DFT results

Formula  Space group  Theory  Lowest optical phonon at the zone centre (negative if imaginary) [cm⁻¹]
ordered AlP0.6As0.4  I-4m2  GFN1-xTB (tight binding)  63.92